Computed values

## LaNi4Ga in Cmmm
r²SCAN results
D(EF): 0.38 per eV per atom

## cubic V₂CrFe in Fm3̄m, #225
r²SCAN results
D(EF): 0.51 per eV per atom